First-principles data

formula; system; method; result
neutral Pd atom interacting with a neutral Sn atom in vacuum; lowest-energy spin-unrestricted solution found; scalar-relativistic r²SCAN; "⟨S²⟩(R = 0.8 Å) 2.01; ⟨S²⟩(R = 0.9 Å) 2.01; ⟨S²⟩(R = 1 Å) 2.01; ⟨S²⟩(R = 1.1 Å) 2.02; ⟨S²⟩(R = 1.2 Å) 2.04; ⟨S²⟩(R = 1.3 Å) 2.05"
an isolated pair of neutral N and Cs atoms; lowest electronic state found, spin-unrestricted; scalar-relativistic r²SCAN; "⟨S²⟩(R = 0.5 Å) 0.00; ⟨S²⟩(R = 0.6 Å) 0.56; ⟨S²⟩(R = 0.7 Å) 0.00; ⟨S²⟩(R = 0.8 Å) 0.00; ⟨S²⟩(R = 0.9 Å) 0.00; ⟨S²⟩(R = 1 Å) 0.00"
an isolated pair of neutral Ca and In atoms; lowest electronic state found, spin-unrestricted; scalar-relativistic r²SCAN; "⟨S²⟩(R = 0.25 Å) 0.75; ⟨S²⟩(R = 0.3 Å) 0.75; ⟨S²⟩(R = 0.35 Å) 0.75; ⟨S²⟩(R = 0.4 Å) 0.75; ⟨S²⟩(R = 0.45 Å) 0.76; ⟨S²⟩(R = 0.5 Å) 3.76"
neutral Mg atom interacting with a neutral Al atom in vacuum; lowest-energy spin-unrestricted solution found; scalar-relativistic r²SCAN; "⟨S²⟩(R = 0.35 Å) 0.76; ⟨S²⟩(R = 0.4 Å) 0.76; ⟨S²⟩(R = 0.45 Å) 0.76; ⟨S²⟩(R = 0.5 Å) 0.76; ⟨S²⟩(R = 0.6 Å) 0.77; ⟨S²⟩(R = 0.7 Å) 3.75"
an isolated pair of neutral Ar and Sc atoms; lowest electronic state found, spin-unrestricted; scalar-relativistic r²SCAN; "⟨S²⟩(R = 0.2 Å) 3.75; ⟨S²⟩(R = 0.25 Å) 0.75; ⟨S²⟩(R = 0.3 Å) 0.75; ⟨S²⟩(R = 0.35 Å) 0.75; ⟨S²⟩(R = 0.4 Å) 0.75; ⟨S²⟩(R = 0.45 Å) 1.11"
neutral Na atom interacting with a neutral Re atom in vacuum; lowest-energy spin-unrestricted solution found; scalar-relativistic r²SCAN; "⟨S²⟩(R = 0.6 Å) 2.19; ⟨S²⟩(R = 0.7 Å) 2.12; ⟨S²⟩(R = 0.8 Å) 2.06; ⟨S²⟩(R = 0.9 Å) 2.02; ⟨S²⟩(R = 1 Å) 2.03; ⟨S²⟩(R = 1.1 Å) 2.02"
an isolated pair of neutral Al and Os atoms; lowest electronic state found, spin-unrestricted; scalar-relativistic r²SCAN; "⟨S²⟩(R = 2 Å) 3.83; ⟨S²⟩(R = 2.2 Å) 3.79"
an isolated pair of neutral Cr and Pd atoms; lowest electronic state found, spin-unrestricted; scalar-relativistic r²SCAN; "⟨S²⟩(R = 0.6 Å) 2.02; ⟨S²⟩(R = 0.7 Å) 6.03; ⟨S²⟩(R = 0.8 Å) 6.05; ⟨S²⟩(R = 0.9 Å) 6.06; ⟨S²⟩(R = 1 Å) 6.08; ⟨S²⟩(R = 1.1 Å) 2.30"
an isolated pair of neutral Re and Bi atoms; lowest electronic state found, spin-unrestricted; scalar-relativistic r²SCAN; "⟨S²⟩(R = 1.6 Å) 2.02; ⟨S²⟩(R = 1.8 Å) 1.01; ⟨S²⟩(R = 2 Å) 2.17; ⟨S²⟩(R = 2.2 Å) 2.44; ⟨S²⟩(R = 2.4 Å) 2.89"
neutral Cr atom interacting with a neutral As atom in vacuum; lowest-energy spin-unrestricted solution found; scalar-relativistic r²SCAN; "⟨S²⟩(R = 0.6 Å) 0.75; ⟨S²⟩(R = 0.7 Å) 0.75; ⟨S²⟩(R = 0.8 Å) 0.75; ⟨S²⟩(R = 0.9 Å) 0.75; ⟨S²⟩(R = 1 Å) 0.75; ⟨S²⟩(R = 1.1 Å) 1.30"
neutral Nb atom interacting with a neutral Re atom in vacuum; lowest-energy spin-unrestricted solution found; scalar-relativistic r²SCAN; "⟨S²⟩(R = 1.4 Å) 0.24; ⟨S²⟩(R = 1.5 Å) 0.14; ⟨S²⟩(R = 1.6 Å) 0.00; ⟨S²⟩(R = 1.8 Å) 0.00; ⟨S²⟩(R = 2 Å) 1.18"
an isolated pair of neutral Cl and Zr atoms; lowest electronic state found, spin-unrestricted; scalar-relativistic r²SCAN; ⟨S²⟩(R = 2 Å) 3.76
neutral B atom interacting with a neutral Re atom in vacuum; lowest-energy spin-unrestricted solution found; scalar-relativistic r²SCAN; "⟨S²⟩(R = 1.1 Å) 2.35; ⟨S²⟩(R = 1.2 Å) 2.28; ⟨S²⟩(R = 1.3 Å) 2.40; ⟨S²⟩(R = 1.4 Å) 2.59; ⟨S²⟩(R = 1.5 Å) 2.76; ⟨S²⟩(R = 1.6 Å) 2.90"
an isolated pair of neutral Co and La atoms; lowest electronic state found, spin-unrestricted; scalar-relativistic r²SCAN; "⟨S²⟩(R = 0.3 Å) 0.00; ⟨S²⟩(R = 0.35 Å) 0.00; ⟨S²⟩(R = 0.4 Å) 0.00; ⟨S²⟩(R = 0.45 Å) 6.02; ⟨S²⟩(R = 0.5 Å) 6.01; ⟨S²⟩(R = 0.6 Å) 1.01"
an isolated pair of neutral Na and Xe atoms; lowest electronic state found, spin-unrestricted; scalar-relativistic r²SCAN; "⟨S²⟩(R = 3.25 Å) 0.75; ⟨S²⟩(R = 3.5 Å) 0.75; ⟨S²⟩(R = 3.75 Å) 0.75"
neutral Ti atom interacting with a neutral Lu atom in vacuum; lowest-energy spin-unrestricted solution found; scalar-relativistic r²SCAN; ⟨S²⟩(R = 2.2 Å) 8.82